Calculated properties

harmonic transition-state theory on rev-vdW-DF2 run on the reaction SiH2Br2* → SiHBr2* + H* on Mo(110) (remark: this method missed its lab check on barriers; it probably has a faster way to split; the saddle is mainly another motion than the bond's breaking; further bonds break past the saddle) finished: log10 of the forward rate constant in s⁻¹ (200 °C) = 12.3, log10 of the forward rate constant in s⁻¹ (300 °C) = 12.4, log10 of the forward rate constant in s⁻¹ (400 °C) = 12.5, log10 of the backward rate constant in s⁻¹ (300 °C, per site at unit coverages) = 11.9, log10 of the reaction probability per collision from the gas (300 °C) = 0.0
harmonic transition-state theory on RPBE//rev-vdW-DF2 run on surface reaction AlF2I_ads → AlFI_ads + F_ads on CoAl(110), Al/Co termination (remark: a pose with a barely broken bond is lower) finished: log10 of the forward rate constant in s⁻¹ (200 °C) = 6.2, log10 of the forward rate constant in s⁻¹ (300 °C) = 7.4, log10 of the forward rate constant in s⁻¹ (400 °C) = 8.2
harmonic transition-state theory on rev-vdW-DF2 run on elementary step SiBr3CH3* + * → SiBr2CH3* + Br* on C54-TiSi2(111) with Si termination (remark: this method missed its lab check on barriers) finished: log10 of the forward rate constant in s⁻¹ (200 °C) = 7.6, log10 of the forward rate constant in s⁻¹ (300 °C) = 8.5, log10 of the forward rate constant in s⁻¹ (400 °C) = 9.1, log10 of the backward rate constant in s⁻¹ (300 °C, per site at unit coverages) = 1.4, log10 of the reaction probability per collision from the gas (300 °C) = -4.7
harmonic transition-state theory on r²SCAN+rVV10//rev-vdW-DF2 run on the reaction SiH3N(CH3)2* → N(CH3)2* + SiH3* on Si-terminated Mo5Si3(110) (remark: the same calculation in rev-vdW-DF2 missed its lab check on barriers; further bonds break past the saddle) finished: log10 of the forward rate constant in s⁻¹ (200 °C) = 5.3, log10 of the forward rate constant in s⁻¹ (300 °C) = 6.4, log10 of the forward rate constant in s⁻¹ (400 °C) = 7.2, log10 of the backward rate constant in s⁻¹ (300 °C, per site at unit coverages) = 0.1, log10 of the reaction probability per collision from the gas (300 °C) = 0.0
harmonic transition-state theory on rev-vdW-DF2 run on scission of surface-bound CH3NCO into surface-bound CH3N and CO on Ru(10-11) (remark: this method missed its lab check on barriers) finished: log10 of the forward rate constant in s⁻¹ (200 °C) = 9.0, log10 of the forward rate constant in s⁻¹ (300 °C) = 9.8, log10 of the forward rate constant in s⁻¹ (400 °C) = 10.3, log10 of the backward rate constant in s⁻¹ (300 °C, per site at unit coverages) = -1.8, log10 of the reaction probability per collision from the gas (300 °C) = 0.0
harmonic transition-state theory on RPBE//rev-vdW-DF2 run on the reaction CN* → C* + N* on Hf/N-terminated HfN(100) (remark: the program warned about an electronic state; a much lower path may exist) finished: log10 of the forward rate constant in s⁻¹ (200 °C) = -26.4, log10 of the forward rate constant in s⁻¹ (300 °C) = -19.7, log10 of the forward rate constant in s⁻¹ (400 °C) = -15.0, log10 of the backward rate constant in s⁻¹ (300 °C, per site at unit coverages) = 3.5
harmonic transition-state theory on optB88-vdW//rev-vdW-DF2 run on Ir(CH2CHCH2)(CO)2* → Ir(CO)2* + CH2CHCH2* on Si-terminated IrSi(011) (lattice parameters b < a < c) (remark: the same calculation in rev-vdW-DF2 missed its lab check on barriers) finished: log10 of the forward rate constant in s⁻¹ (200 °C) = 12.8, log10 of the forward rate constant in s⁻¹ (300 °C) = 12.8, log10 of the forward rate constant in s⁻¹ (400 °C) = 12.8, log10 of the backward rate constant in s⁻¹ (300 °C, per site at unit coverages) = 6.0
harmonic transition-state theory on optB88-vdW//rev-vdW-DF2 run on adsorbate reaction SiF* + H* ⟶ HF* + Si* on the (111) surface of iridium (remark: the same calculation in rev-vdW-DF2 missed its lab check on barriers) finished: log10 of the forward rate constant in s⁻¹ (200 °C, per site at unit coverages) = -11.2, log10 of the forward rate constant in s⁻¹ (300 °C, per site at unit coverages) = -7.0, log10 of the forward rate constant in s⁻¹ (400 °C, per site at unit coverages) = -4.0, log10 of the backward rate constant in s⁻¹ (300 °C, per site at unit coverages) = 9.3